near-interfacial oxygen vacancy in the Al2O3/GaN(0001) system, depth 2.7 Å in a-Al2O3 from interface 1 with the Ga face (0001) of GaN, site with 3 Al neighbours / r2SCAN meta-GGA (remark: one site in one model; shallow levels aren't counted; includes a wider rearrangement of the stack; a lower structure may be missing) / charge state stable throughout the band gap of GaN: 2 e
Mg2TiIr5B2 (P4/mbm), r2SCAN structure / HSE06 hybrid DFT / ρλ along the a axis at constant λ: 29.5 ×10⁻¹⁶ Ω m² / product of bulk resistivity and electron mean free path for current along c, with constant mean free path: 14.6 ×10⁻¹⁶ Ω m² / resistivity-mean free path product ρλ in the constant-λ approximation (from the orientationally averaged conductivity): 22.0 ×10⁻¹⁶ Ω m²
amorphous In-Ga-Zn-O (In:Ga:Zn = 1:1:2), O atom (of a hydroxyl; neighbours In at 2.08 Å (which has 5 O), In at 2.28 Å (4 O), Zn at 2.29 Å (5 O); H at 0.986 Å; 0.99 Å from the defect) at interstitial H (charge -1; as a hydroxyl; nearest metals Zn at 2.3 Å, In at 2.5 Å, In at 2.8 Å, Zn at 2.8 Å and Ga at 3.1 Å) / HSE06 on r²SCAN geometries (remark: such values missed their lab check; a learned potential made the glass; it may ionize in a larger cell; metals trap two of the electrons, and in HSE06 such forms are almost never as stable as charge +1; includes a lasting rearrangement of the glass) / C_Q(¹⁷O): -5.39 MHz / quadrupolar asymmetry: 0.78
triclinic Ge4SSe3 (P-1), La_Ge center, ordered alloy, 2i site coordinated by 1 S and 2 Se, average bond length 2.53 Å, elemental reservoirs / rev-vdW-DF2 with HSE06 band edges (remark: not converged with the cell's size; not checked against measurements) / E_form (EF at midgap): -3.71 eV / ground-state defect charge for EF − EV = Eg/2: 1 e